| crystal | symmetry | system | method | remark | result |
|---|---|---|---|---|---|
| palladium antimonide (PdSb) | F-43m, no. 216 | - | DFT (PBE) | doubtful | Fermi velocity averaged over the Fermi surface 7.967 10⁵ m/s |
| alpha-Co | P63/mmc, no. 194 | -1.6% biaxial strain in the (0001) plane | DFT (PBEsol) | doubtful | Fermi velocity averaged over the Fermi surface 3.566 10⁵ m/s; energy relative to the unstrained structure 9.654 meV atom⁻¹ |
| HfN | P-6m2 | at 5 GPa | DFT (PBEsol) | doubtful | Fermi velocity averaged over the Fermi surface 3.559 10⁵ m/s |
| InGaNSb | P3m1 | -2% biaxial strain in the (0001) plane | LAK | doubtful | Fermi velocity averaged over the Fermi surface 4.991 10⁵ m/s |
| CoNiGeSi | Pmm2, no. 25 | - | DFT (LDA) | - | Fermi velocity averaged over the Fermi surface 3.243 10⁵ m/s |
| intermetallic Ag2InSn | Cmmm, no. 65 | +2% biaxial strain in the (010) plane | DFT (PBEsol) | - | Fermi velocity averaged over the Fermi surface 10.71 10⁵ m/s |
| cubic ReO3 | - | +1% uniaxial strain along [001] | DFT (LDA) | - | Fermi velocity averaged over the Fermi surface 9.039 10⁵ m/s; energy relative to the unstrained structure 2.520 meV atom⁻¹; uniaxial stress (tension positive) 6.527 GPa |
| half-Heusler MnCoSb | F-43m | - | DFT (PBE) | - | Fermi velocity averaged over the Fermi surface 2.409 10⁵ m/s; highest spin moment of any atom 3.107 μB |
| intermetallic PdAgCoIn | P3m1, no. 156 | - | DFT (PBE) | - | Fermi velocity averaged over the Fermi surface 2.667 10⁵ m/s |
| SnGe | R-3m | - | DFT (PBE) | doubtful | Fermi velocity averaged over the Fermi surface 7.060 10⁵ m/s |
| merenskyite (PdTe2) | - | at 6 GPa | DFT (PBE) | doubtful | Fermi velocity averaged over the Fermi surface 6.501 10⁵ m/s |
| NaSb | P63/mmc | - | AM05 | doubtful | Fermi velocity averaged over the Fermi surface 3.605 10⁵ m/s |
| copper germanide (Cu3Ge) | P-6m2, no. 187 | - | PBEsol+D3 | doubtful | Fermi velocity averaged over the Fermi surface 8.497 10⁵ m/s |
| CsCl-type RuAl | - | - | DFT (PBE) | doubtful | Fermi velocity averaged over the Fermi surface 5.492 10⁵ m/s |
| intermetallic HfZr | P-6m2, no. 187 | - | WC | doubtful | Fermi velocity averaged over the Fermi surface 3.045 10⁵ m/s |
| SnHgS2 | P4mm | - | rev-vdW-DF2 | - | Fermi velocity averaged over the Fermi surface 7.967 10⁵ m/s |
| L10 NiCu | - | - | DFT (PBE) | - | Fermi velocity averaged over the Fermi surface 2.787 10⁵ m/s; Drude plasma energy ħω_p averaged over directions 5.644 eV; unscreened plasma energy in the basal plane 5.910 eV; c-axis Drude plasma frequency 5.071 eV; ρ0λ averaged over transport directions 6.853 10⁻¹⁶ Ω m²; bulk resistivity × MFP, basal plane 6.059 10⁻¹⁶ Ω m² |
| In2PSb | R-3m, no. 166 | - | BLYP | doubtful | Fermi velocity averaged over the Fermi surface 8.758 10⁵ m/s |
| intermetallic Ti2CuAl | Pmmm, no. 47 | - | revTPSS | doubtful | Fermi velocity averaged over the Fermi surface 3.053 10⁵ m/s |
| tin cadmium selenide (SnCdSe2) | P4/mmm, no. 123 | - | DFT (PBE) | doubtful | Fermi velocity averaged over the Fermi surface 6.694 10⁵ m/s |
| copper gallium oxide (CuGaO2) | I4mm, no. 107 | at 16 GPa | DFT (LDA) | - | Fermi velocity averaged over the Fermi surface 6.379 10⁵ m/s |
| intermetallic Fe3Co | R-3m, no. 166 | +0.5% uniaxial strain along [11-20] | DFT (PBE) | - | Fermi velocity averaged over the Fermi surface 2.522 10⁵ m/s; highest spin moment of any atom 1.721 μB; uniaxial stress (tension positive) 1.227 GPa |
| intermetallic Ag3In | P-3m1, no. 164 | +2.4% biaxial strain in the (0001) plane | LAK | doubtful | Fermi velocity averaged over the Fermi surface 11.47 10⁵ m/s; energy relative to the unstrained structure 4.976 meV atom⁻¹ |
| intermetallic VMn | Pm-3m, no. 221 | - | vdW-DF-cx | - | Fermi velocity averaged over the Fermi surface 5.120 10⁵ m/s; Voigt–Reuss–Hill shear modulus 137.9 GPa; Hill-averaged Young's modulus 355.1 GPa; elastic tensor component C11 551.9 GPa; elastic tensor component C12 142.5 GPa; elastic tensor component C44 105.3 GPa |
| CoCuAl2 | P4/mmm | at 2 GPa | DFT (PBE) | doubtful | Fermi velocity averaged over the Fermi surface 5.897 10⁵ m/s |
| TaTiN2 | P4/mmm | - | DFT (LDA) | - | Fermi velocity averaged over the Fermi surface 9.012 10⁵ m/s |
| CuIn3 | Immm | - | r2SCAN+rVV10 | doubtful | Fermi velocity averaged over the Fermi surface 11.19 10⁵ m/s |
| MoSiC2 | P3m1, no. 156 | +1% biaxial strain in the (10-10) plane | r2SCAN+SOC | - | Fermi velocity averaged over the Fermi surface 3.675 10⁵ m/s; energy relative to the unstrained structure 3.229 meV atom⁻¹; average of the two in-plane principal stresses (tension taken as positive) 4.408 GPa |
| LiRh | P-6m2 | -2% biaxial strain in the (0001) plane | DFT (LDA) | - | Fermi velocity averaged over the Fermi surface 4.874 10⁵ m/s; energy relative to the unstrained structure 15.49 meV atom⁻¹; average of the two in-plane principal stresses (tension taken as positive) -10.50 GPa |
| BaBi2Pb | P4/mmm | - | WC | doubtful | Fermi velocity averaged over the Fermi surface 6.023 10⁵ m/s |
| NbP | P-6m2 | - | DFT (LDA) | - | Fermi velocity averaged over the Fermi surface 3.173 10⁵ m/s |
| InAlNSb | P3m1 | - | RPBE | doubtful | Fermi velocity averaged over the Fermi surface 4.125 10⁵ m/s |